Simulation summary

individual Nb adatom at the Rh(111) B-step with triangular microfacets by RPBE (remark: the same calculation in r2SCAN+rVV10 missed its lab check on barriers; the adatom is metastable, as it's lower once it enters or rearranges the surface) => upper-terrace surface diffusion activation energy, hop mechanism 0.358 eV, hop barrier for an adatom attached at the step's foot, moving along the step 0.352 eV, step-descent barrier by hopping, from the upper step edge 0.625 eV, ESB for a descending hop (descent transition state relative to terrace transition state) 0.824 eV, exchange barrier for interlayer transport down the step, measured from the upper-edge site 0.027 eV, E_ES (exchange), descent saddle relative to terrace saddle 0.226 eV
amorphous 1:1:2 indium-gallium-zinc oxide, In atom (bonded to 6 O; 3.65 Å from the defect) at an O vacancy holding one H (charge -1; as H on metal; the missing O was bonded to 1 In, 1 Ga and 2 Zn; nearest metals In at 1.7 Å, Zn at 2.1 Å, Zn at 2.2 Å, Ga at 2.6 Å and Ga at 3.5 Å) by LAK on r²SCAN geometries (remark: such values missed their lab check, which had only other elements; a learned potential made the glass; metals trap two of the electrons, and in HSE06 such forms are almost never as stable as charge +1) => nuclear quadrupole interaction constant C_Q(¹¹⁵In) 177 MHz
Si2N2O (space group Cmc21), Sc on Si's site, net spin 1 μB at charge 0 and 0 μB at charge -1 by DD-r²SCAN (remark: such values missed their lab check) => photon energy of vertical emission on electron capture at charge 0, if radiative 5.03 eV, vertical photoionisation energy for electron release from charge state -1 7.39 eV, E_em^vert (h⁺ capture, initial q = -1) 0.66 eV, vertical hole photoionization energy of the defect in charge state 0 3.02 eV
amorphous 3:2:1 indium-gallium-zinc oxide, Ga atom (bonded to 5 O at 1.88 to 2.32 Å), defect-free, quenched sample 5 by LAK on r²SCAN geometries (remark: such values missed their lab check; a learned potential made the glass) => NQCC C_Q for Ga-71 -17.2 MHz
reaction Zr(CH3)2Cp2* → Zr(CH3)2(Cp)* + (Cp)* on Si-terminated ZrSi2(021) (axes c < a < b) by harmonic transition-state theory on rev-vdW-DF2 (remark: this method missed its lab check on barriers; the path may rise further; only an estimate, as no saddle converged) => log10 k_fwd (s⁻¹) at 200 °C -8.9, log10 k_fwd (s⁻¹) at 300 °C -5.2, log10 k_fwd (s⁻¹) at 400 °C -2.6, log10 of the reverse rate constant in s⁻¹ at 300 °C, per site at unit coverages -9.0, log10 of the reactive sticking probability at 300 °C -13.5
a-SnO2, reaction Sn-O + CH3OH → Sn-OCH3 + H-O of one molecule with one Sn-O bond, at one 2.28 Å bond picked as typical, with the attacked Sn bonded to 6 O, and the leaving O to 3 Sn at angles of 100° and 136° to the bond by r²SCAN+rVV10 (remark: a learned potential made the glass; other bonds change too; the molecule falls apart with no barrier) => zero-point energy correction to the reaction energy (relative to the free gas and the empty glass) 0.21 eV
3C-GaP, Ga antisite on the P site (Ga_P), net spin 2 μB at charge 0 and 1 μB at charge -1 by HISS (remark: the spin is unsure; this method missed its lab check) => trap level E_t − E_v (0/-) 1.01 eV, trap depth E_c − E_t (0/-) 1.53 eV
α-cristobalite SiO2(101) surface with 4.9 single silanol groups per nm², band of the O-H stretch of weakly hydrogen-bonded OH bonded to Hf and Si (one mode per cell) at the reacting site after the step Ge-O-H* + Hf(NMe2)4 → Ge-O-Hf(NMe2)3* + HNMe2 (earlier: GeCl4 binds at O-H and loses Cl as HCl, then H2O replaces the grafted group's Cl with OH, releasing HCl (three times)), 1.6 nm² cell by r²SCAN+rVV10 (remark: such values missed their lab check in r2SCAN+rVV10; the product may have lower forms; rough for a hydrogen-bonded group) => anharmonic wavenumber ν̃_anh (Morse approximation) 3463 1/cm